Calculated properties

## Zr2HfC3 [I4/mmm]
PBEsol results
enthalpy of formation: -1.0 eV atom⁻¹